Calculated properties

* monoclinic VNbO4 (vanadium niobium oxide) [No. 4], AFM, alternating (001) planes: r²SCAN (remark: doubtful: it includes the strain energy of another functional's geometry) energy relative to the ferromagnetic start 45.11 meV per V atom